Computed values

The reaction Ge2H6(g) → GeH3* + GeH3* (dissociative adsorption; the two halves go to facing atoms of two dimer rows) at whichever two nearby dimer atoms give the lowest path (bare Si and bare Si) on clean Si(001)-2×1, calculated in a cell of four dimers (1.18 nm² cell) was studied in transition-state theory on r2SCAN+rVV10 (remark: this method missed its lab check on barriers; a spin crossing wasn't calculated; a state with two lone dangling bonds may have a lower, spin-polarized form), where its log k (base 10, s⁻¹) referenced to the adsorbed state, T = 800 °C equals 9.8 and its log k (base 10, s⁻¹) referenced to the adsorbed state, T = 1000 °C equals 10.3.
The reaction O-H* + O-Hf(NEt2)3* → (O)2Hf(NEt2)2* + HNEt2 (later ligand exchange; following O-H* + Hf(NEt2)4 → O-Hf(NEt2)3* + HNEt2; the grafted Hf is bonded to one O of the surface) on amorphous SiO2 with 4.1 OH per nm² (1.45 nm² cell) was studied in transition-state theory on HSE06-D3(BJ)//r2SCAN+rVV10 (remark: r2SCAN+rVV10 missed its lab check on barriers; may be largely strain; one patch of a glass that a learned potential made), where its log10[k(100 °C)/s⁻¹] equals 10.5, its log10[k(200 °C)/s⁻¹] equals 10.9, its log10[k(300 °C)/s⁻¹] equals 11.2 and its log10[k(400 °C)/s⁻¹] equals 11.4.